Computed values

When Cu4ZnCdAl2Te8 [Amm2] is calculated with DFT (LDA) (remark: doubtful: it includes the strain energy of another functional's geometry), the energy of mixing from Cu2ZnAlTe4 and Cu2CdAlTe4 in the I-42m structure is 2.005 meV/atom.